Simulation summary

According to r2SCAN meta-GGA, Ga migration by the interstitial mechanism in ZrB2 (space group P6/mmm) has a magnetic moment of Ga (in the lowest state) of 0 μB, a relaxation volume (in the lowest state) of 23.6 Å³, a shortest Ga-B distance (in the lowest state) of 2.04 Å and a shortest Ga-Zr distance (in the lowest state) of 2.63 Å.